tetragonal Zr3SiO8 in I-42m
functional: r²SCAN
calculated E_g^dir: 4.68 eV

Rb2LaNb2O7Cl in P4/mmm
functional: PBE0
calculated E_g^dir: 3.87 eV
theoretical density: 4.68 g/cm^3
ΔE vs. competing phases: 24 meV/atom

scheelite-type zirconium orthogermanate
functional: HSE
calculated E_g^dir: 5.93 eV

tetragonal Zn2GeS4 in I-42m
functional: HSE
calculated E_g^dir: 3.62 eV
calculated E_g^SOC: 3.60 eV

trigonal AlGeTe3 in P-31m
functional: HSE
calculated E_g^dir: 1.78 eV
calculated E_g^SOC: 1.39 eV

triclinic LiSiSe2 in P-1
functional: HSE
calculated E_g^dir: 2.61 eV
calculated E_g^SOC: 2.56 eV

orthorhombic ordered ZnSn0.5Si0.5N2 in Pmn21
functional: HSE
calculated E_g^dir: 2.56 eV

trigonal Sr2CaO3 in P-3m1
functional: r²SCAN
calculated E_g^dir: 4.03 eV